First-principles data

alpha-quartz SiO<sub>2</sub> (No. 154), pair made of an interstitial F atom and a S-on-O substitution (F<sub>i</sub>–S<sub>O</sub>), net charge -1 e by r2SCAN => QTAIM charge of a single Si atom 0.3 Å away from the defect centre 3.19 e, QTAIM charge of a single O atom 1.6 Å away from the defect centre -1.61 e, QTAIM charge of a single O atom 1.7 Å away from the defect centre -1.62 e, QTAIM charge of a single O atom 1.8 Å away from the defect centre -1.61 e, QTAIM charge of a single Si atom 3.0 Å away from the defect centre 3.22 e, QTAIM charge of a single Si atom 3.1 Å away from the defect centre 3.22 e